DFT results

- bare Mo(110) vs. methylated a-SiO2 as a SiOCH model (2.8 nm⁻² Si-CH3, 1.4 nm⁻² OH), initial uptake of MoCl5 after the inhibitor aniline (100 Pa; a full layer wherever it stays), precursor gas at 10 Pa: transition-state theory on r2SCAN+rVV10 (no better than guessing on published processes) (remark: this method missed its lab check on sticking probabilities; first steps on ideal surfaces, not a film's selectivity; one patch of a glass that a learned potential made; the slab may have a lower form; this approach missed its lab check on selectivity; uptake on SiOCH is rough) log10 of the Mo(110)/SiOCH uptake rate ratio at 250 °C 3.3